[BLYP] TaVWSi6 [I4mm], (110) surface, 9.0 Å film: N(E) within ~0.2 eV of EF = 0.717 states/eV per atom
[GGA-PBE] (100) Hf3 N4 Zr1 surface [Imm2], 7.9 Å film: N(E) within ~0.2 eV of EF = 0.574 states/eV per atom